{"compound": "monoclinic AgCuPO4", "space_group": "P21/c, #14", "system": "neutral point defect V_Cu, 28-atom cell", "method": "r2SCAN meta-GGA", "average nearest-neighbor outward relaxation at the defect site [angstrom]": 0.269, "maximum host-atom displacement Δr_max [angstrom]": 0.619}
{"compound": "fluorite CdF2", "space_group": "Fm-3m", "system": "(110) surface, 5.8 Å film", "method": "GGA-PBEsol", "VBM depth below vacuum [eV]": 7.20, "expt.": "CdF2 (Fm-3m): ionisation energy = 11.7 eV (photoemission threshold, Ar-sputtered and annealed surface, UPS)"}
{"compound": "monoclinic ordered Sn0.2Si0.7Ge0.1", "space_group": "Cm, #8", "method": "MACE-MPA-0 (machine-learned potential)", "longitudinal sound speed in the polycrystalline material [km s⁻¹]": 5.778, "transverse wave speed cT in a polycrystalline solid [km s⁻¹]": 3.049, "elastic-constant Debye temperature TD [K]": 355.3}
{"compound": "tetragonal ordered Si0.5Ge0.25Sn0.25", "space_group": "P-4m2, #115", "system": "point defect Ga_Sn, under +2% of biaxial strain in the (001) plane, 1 in 8", "method": "MACE-MPA-0 (machine-learned potential)", "energy of substitution [eV]": -0.03}
{"compound": "rhombohedral CaSiGe", "space_group": "R3m, #160", "system": "(11-20) surface, 5.8 Å film", "method": "GGA-PBEsol", "electronic density of states near the Fermi level (within about 0.2 eV) [states/eV per atom]": 0.734}
{"compound": "tetragonal ordered Cd0.5Zn0.5S", "space_group": "P-4m2, #115", "method": "HSE06@PBE", "calculated VBM–CBM gap [eV]": 2.51}
{"compound": "PdAuIn4Sb4", "space_group": "C222", "system": "(010) surface, 11.8 Å film", "method": "GGA-PBEsol", "work function φ [eV]": 4.23}
{"compound": "trigonal Ta2NbC3", "space_group": "P-3m1, #164", "method": "SevenNet-0 (machine-learned potential)", "heat of formation [eV/atom]": -0.61}
{"compound": "orthorhombic Fe2CoCu", "space_group": "Pmmm, #47", "method": "DFT-LDA", "largest local magnetic moment (spin contribution) [μB]": 2.210}
{"compound": "clinopyroxene MgGeO3", "system": "(001) surface, 7.7 Å film", "method": "HSE06@PBE", "VBM depth below vacuum [eV]": 7.80}
{"compound": "rhombohedral Li2TaNbO6", "space_group": "R3, #146", "system": "point defect Zn_Li (site 1 of 2), 1 in 8", "method": "r2SCAN meta-GGA", "calculated widest DOS gap near the Fermi level EF [eV]": 3.638, "calculated occupied-unoccupied gap [eV]": 0.000}
{"compound": "1T-TiSe2", "space_group": "P-3m1, #164", "system": "sheet, 3 layers", "method": "r2SCAN+D3(BJ)", "work function φ [eV]": 5.45}
{"compound": "orthorhombic Fe2PtNi", "space_group": "Pmmm, #47", "system": "(110) surface, 4.2 Å film", "method": "GGA-PBEsol", "electronic density of states near the Fermi level (within about 0.2 eV) [states/eV per atom]": 1.182, "spin polarization near the Fermi level [%]": -63.27, "largest local magnetic moment (spin contribution) [μB]": 2.939}
{"compound": "orthorhombic ordered Hf0.5Zr0.5O2", "space_group": "Pmmn, #59", "system": "(100) surface, 7.1 Å film", "method": "GGA-PBE", "surface energy per unit area [J m⁻²]": 0.98}
{"compound": "Sr4As2O", "system": "(100) film, about 7 Å thick (on the ordered crystal's own axes), with Ca for the outermost Sr", "method": "GGA-PBE", "average nearest-neighbour interatomic distance [angstrom]": 2.743, "distance between the outermost atomic planes [angstrom]": 4.865, "distance from a substituted site to the nearest host atom in the film [angstrom]": 2.433}
{"compound": "AuBiAsCl", "space_group": "R3m", "system": "sheet, 3 layers", "method": "PBE+D3(BJ)", "remark": "doubtful", "work function φ [eV]": 4.95}